Calculated properties

bare TiN(100), surface Ti atom (bonded to 5 N, and to N of the adsorbate; 0.1 Å below the adsorbate-free surface's top heavy atom) beside intact adsorbed imidazole, coverage 0.86 per nm²
functional: PBEsol ΔSCF on r2SCAN+rVV10 geometries
remark: its lab check passed, but had no case like this; its calibration, in a metal, may not carry over; the hole is probably overscreened in this small cell
core-level Ti 2p3/2 binding energy (from the Fermi level, calibrated to one measured line): 454.88 eV

bare C54-phase TiSi₂(001), surface Ti atom (bonded to H and 8 Si, and to Si of the adsorbate; 0.1 Å above the adsorbate-free surface's top heavy atom; one of 3 alike) beside intact adsorbed Si2H6, surface coverage 0.64 nm⁻²
functional: r2SCAN ΔSCF on r2SCAN+rVV10 geometries
remark: its lab check passed, but had no case like this; the thin slab distorts; the surface is metastable, as it has a lower form; partly dissociated, with a bond stretched by over 18%; its calibration, in a metal, may not carry over; at best metastable, as a reacted form is lower
core-level Ti 2p3/2 binding energy (from the Fermi level, calibrated to one measured line): 453.90 eV